DFT results

Compound	Symmetry	Functional	vF (rms) [10⁵ m/s]	Unscreened plasma frequency along a [eV]	b-axis plasma frequency [eV]	c-axis plasma energy ħω_p [eV]
SrPd2Al9	#141	r2SCAN	4.60	2.80	2.80	4.78
VNi4Zn3	#139	r2SCAN	2.98	3.09	3.09	4.00